At the AM05 level, an In_Zr center in Rb2ZrCl4Br2 (C2/m, #12) (1/4 substitution) (remark: doubtful: it includes the strain energy of another functional's geometry) shows a ΔE_sub of 5.5 eV.
According to PBEsol, a W_Ta center in Zr3TaSi2 (Fmm2, #42) (1/6 substitution) has a ΔE_sub of 0.7 eV.
According to LAK, a Zn_Cu center in stannite-type Cu2CdSiTe4 (1/8 substitution) (remark: doubtful: it includes the strain energy of another functional's geometry) has a ΔE_sub of 0.2 eV.
At the SOGGA11 level, a Hf_Zr center (next to 6 Cu and 6 P) in Zr3Fe2Cu2P4 (P-3m1, #164) (1/9 substitution) shows a ΔE_sub of 0.4 eV.
At the r2SCAN+SOC level, a Cl_S center (next to 3 In and 1 Rh) in RhIn2S4 (Imma, #74) (1/16 substitution) (remark: doubtful: it includes the strain energy of another functional's geometry) shows a ΔE_sub of -0.1 eV.
According to r²SCAN, Au substituting for Ir (next to 3 Co and 9 Ir) in Ir3Co (C2/m) (1 in 27) (remark: doubtful: it includes the strain energy of another functional's geometry) has a ΔE_sub of 1.1 eV.
At the PET-MAD-S 1.6 (machine-learned potential) level, a N_C center (site 2 of 5) in SnSi4C5 (Cm, #8) (1/15 substitution) shows a ΔE_sub of -1.0 eV.
At the TM level, an As_Ge center in CaMgGe (P4/nmm, #129) (1/8 substitution) (remark: doubtful: it includes the strain energy of another functional's geometry) shows a ΔE_sub of -0.6 eV.
According to PET-OMat-S (machine-learned potential), Se substituting for Zn (site 1 of 8) in ZnS (P3m1) (1 in 24) has a ΔE_sub of 3.5 eV.
According to r²SCAN, Na substituting for Ca in CaF2 (Pnma) (1 in 8) has a ΔE_sub of 7.3 eV.
At the r2SCAN+rVV10 level, Mo substituting for Mn in MnIr7 (I4/mmm) (1 in 4) shows a ΔE_sub of -0.4 eV.
At the r2SCAN+rVV10 level, a Sn_Ga center in Sr3Ga3Ge2TaO14 (P321, #150) (1/6 substitution) shows a ΔE_sub of 2.8 eV.
At the HSE06 level, a Zn_In center in PdNiIn4 (Fmmm, #69) (1/16 substitution) shows a ΔE_sub of 0.2 eV.
According to optB88-vdW, a Cl_O center (site 3 of 3) in CuInO3 (R3m, #160) (1/21 substitution) (remark: doubtful: it includes the strain energy of another functional's geometry) has a ΔE_sub of 1.3 eV.
At the r²SCAN level, a Sn_Ge center in Sc3ZnAl3Ge2 (P31m, #157) (1/6 substitution) shows a ΔE_sub of 0.8 eV.
According to MACE-MPA-0 (machine-learned potential), Au substituting for Nb (12-fold site) in Nb5Se4 (I4/m) (1 in 15) has a ΔE_sub of 1.4 eV.
At the SevenNet-l3i5 (machine-learned potential) level, Se substituting for B in AlB2-type YB2 (P6/mmm) (1 in 36) shows a ΔE_sub of 0.0 eV.
According to SCAN+rVV10, a Pb_Sn center in Y4SnBi2 (I-42d, #122) (1/4 substitution) (remark: doubtful: it includes the strain energy of another functional's geometry) has a ΔE_sub of 0.1 eV.
At the vdW-DF-cx level, a Fe_Au center in Ni4AuS8 (F-43m, #216) (1/4 substitution) (remark: doubtful: it includes the strain energy of another functional's geometry) shows a ΔE_sub of -2.1 eV.
At the SCAN+rVV10 level, a Ga_Sb center (6-fold site) in Sb4Te3 (R-3m, #166) (1/16 substitution) (remark: doubtful: it includes the strain energy of another functional's geometry) shows a ΔE_sub of -0.2 eV.
According to r2SCAN+D3(BJ), an Al_Sn center (site 2 of 2) in ZrNbSn2S8 (Pm, #6) (1/8 substitution) (remark: doubtful) has a ΔE_sub of -1.5 eV.
At the r2SCAN+rVV10 level, Ta substituting for Hf (site 2 of 2) in Hf4ZrS10 (P-3m1) (1 in 12) shows a ΔE_sub of 2.4 eV.
At the HSE06 level, a Sb_Te center (6-fold site) in BaYCuTe3 (Cmcm, #63) (1/18 substitution) (remark: doubtful: it includes the strain energy of another functional's geometry) shows a ΔE_sub of 2.3 eV.
At the PET-OMat-S+D3(BJ) (machine-learned potential) level, a Bi_Sb center (13-fold site) in Ti2Fe3Sb2 (R3m, #160) (1/8 substitution) shows a ΔE_sub of 1.6 eV.